Calculated properties

CuNiSc2C (P4/mmm, no. 123) / r2SCAN / mean Bader basin volume (Sc): 11.0 Å³ / mean Bader basin volume (Ni): 15.8 Å³ / mean Bader basin volume (Cu): 23.4 Å³ / mean Bader basin volume (C): 12.6 Å³
HfTlKF6 (P-31c, no. 163) / r2SCAN / calculated least direct gap with spin-orbit coupling: 5.02 eV
Rb4Ce3PuTe8 (R-3m) / r2SCAN+rVV10 / other spins edge below the valence band top: 0.03 eV / other spins edge above the conduction band bottom: 0.59 eV
CaBa2F8 (Cm, no. 8) / r2SCAN / mean Bader basin volume (Ba): 22.5 Å³ / mean Bader basin volume (Ca): 12.0 Å³ / mean Bader basin volume (F): 13.8 Å³
K3Y(AsO4)2 (P-3m1) / r2SCAN / hole mass (in the ab plane): 15 m_e / hole mass (along c): 7.0 m_e
InCl2F (Immm, no. 71) / HSE06 / calculated least direct gap: 5.04 eV / calculated band gap with spin-orbit coupling: 4.76 eV
CuNbHf (P4/nmm, no. 129) / r2SCAN / absorption of a small sphere in water (400 to 700 nm): 11 μm²/μm³ / absorption of a small sphere in water (700 to 1350 nm): 5.5 μm²/μm³
InCu6Sr12 (Im-3, no. 204) / r2SCAN / mean Bader charge (Sr): 1.08 e / mean Bader charge (Cu): -1.51 e / mean Bader charge (In): -2.75 e